DFT results

| compound | symmetry | system | functional | result |
|---|---|---|---|---|
| TaNbWMo | I4/mmm | -1% biaxial strain in the (001) plane | PBEsol | density of states within about 0.2 eV of the Fermi level 0.591 states/eV per atom; energy relative to the unstrained cell 4.763 meV/atom; mean in-plane stress, positive in tension -4.494 GPa |
| tetragonal CaSnTe₂ | #123 | - | r²SCAN | density 5.284 g/cm³; mean distance to the nearest neighbour 3.189 Å; lattice constant a 4.516 Å; lattice constant c 6.378 Å; mean distance from the Te site to its 6 nearest neighbours 3.192 Å |
| cubic Pd₂AgZn | #225 | at 16 GPa | r²SCAN | volume 13.8 Å³/atom |
| monoclinic In₂Te₅ | #12 | +2.25% uniaxial strain along [010] | HSE06+D3(BJ) | computed band gap 0.88 eV |
| tetragonal Zr₂Pt₂GaBi | #122 | - | PET-OMat-S (machine-learned potential) | bulk modulus 123 GPa |
| monoclinic ordered In₀.₅Al₀.₂₅Ga₀.₂₅P₀.₅Sb₀.₅ | #8 | - | PBEsol | volume 26.8 Å³/atom |
| orthorhombic ordered Sn₀.₆Ge₀.₄ | #44 | at 1 GPa | PET-OMat-S (machine-learned potential) | volume 30.7 Å³/atom |
| orthorhombic HgF₂ | #62 | +3% uniaxial strain along [100], other dimensions held | DD-r2SCANH | computed band gap 4.15 eV |
| NaMgBN2 | I-4m2 | - | BLYP | lowest optical phonon at the zone centre (negative if imaginary) 167.5 cm⁻¹ |
| In3Ga3As2Sb4 | P3m1 | - | PBEsol | elastic constant C44 22.93 GPa; Poisson's ratio (Hill average) 0.280; Vickers hardness (empirical estimate) 3.871 GPa; longitudinal speed of sound in a polycrystal 3.874 km/s; transverse speed of sound in a polycrystal 2.143 km/s; elastic Debye temperature 230.0 K |
| orthorhombic Nb₃Mo₃PtAl | #25 | - | PET-OMat-S (machine-learned potential) | formation energy -0.26 eV/atom |
| orthorhombic ordered WSi₀.₅Ge₀.₅ | #65 | - | OFR2 | density of states within about 0.2 eV of the Fermi level 0.662 states/eV per atom; mean Fermi velocity 6.574 10⁵ m/s |